First-principles data

According to PET-OMat-S (machine-learned potential), TaIrO4 in P21/c (remark: without LO-TO splitting) has a highest zone-center phonon frequency of 797 cm-1.

At the DFT (PBEsol) level, ordered In$_{0.5}$Ga$_{0.5}$Sb in P3m1 (under biaxial strain of +1% in the (0001) plane) (remark: without LO-TO splitting) shows a highest zone-center phonon frequency of 206 cm-1.

At the DFT (PBE) level, cubic Laves phase Cr$_{2}$Hf (remark: without LO-TO splitting) shows a highest zone-center phonon frequency of 344 cm-1.

At the DFT (PBEsol) level, a sheet of Ga4TeSSe2 (remark: doubtful; without LO-TO splitting) shows a highest zone-center phonon frequency of 312 cm-1.